melilite-type Be₂Y₂GeO₇, (211)-oriented surface / DFT-r2SCAN (remark: may be polar) / surface energy per unit area 1.53 J m-2
AgRbS₃ (C2/c) / DD-r2SCANH with spin-orbit coupling / smallest vertical gap relative to the band gap Eg, both from DD-r2SCANH 0.43 eV
Ca₄SrO₅ (C2/m) / DFT-HSE06 / calculated lowest direct bandgap 5.48 eV / ρ_calc 3.76 g/cm3 / formation energy with respect to competing phases 19 meV per atom
YSi2 (P6/mmm), dilute In solute / DFT-PBEsol / enthalpy of solution of In 0.70 eV / heat of solution of indium at its solubility limit 0.70 eV / ΔV per In atom 12.4 Å³